Simulation summary

Q: What does r²SCAN give for La3MnN5 (space group I4/mcm, no. 140)?
A: The formation energy is -1.25 eV per atom.

Task: estimate the r2SCAN+rVV10 result for K2Al2Ti3O10 (space group C2/m, no. 12).
Answer: formation energy -3.10 eV per atom

Q: What does r2SCAN+rVV10 give for Ni3TaSe4 (space group P-43m, no. 215)?
A: The formation energy is -0.47 eV per atom.

Q: What does r²SCAN give for copper metavanadate (space group I4_122, no. 98)?
A: The formation energy is -2.04 eV per atom.